When Pt$_5$AgP (P4/mmm, No. 123) is calculated with r2SCAN, the ΔE$_f$ is -0.2 eV/atom. When CaPdGa11 (C2/m) is calculated with r2SCAN, the ΔE$_f$ is -0.1 eV/atom.